Q: What does r2SCAN give for Mo2GeSi3 (space group Amm2)?
A: The maximum first-shell bond length around molybdenum is 2.708 Å.

Q: What does PBE give for monoclinic Al$_{4}$AsPSb$_{2}$ (space group Pm)?
A: The effective mass of electrons is 0.12 mₑ.

Q: What does PBE give for Ga2B3N3As2 (space group Cm)?
A: The formation energy is -0.1 eV atom⁻¹.

Q: What does GFN1-xTB (tight binding) give for indium(III) nitride (+1.5% biaxial strain in the (0001) plane, other dimensions held)?
A: The E(ε) − E(0) is 4.140 meV per atom and the half-trace of the in-plane stress tensor (compression negative) is 2.473 GPa.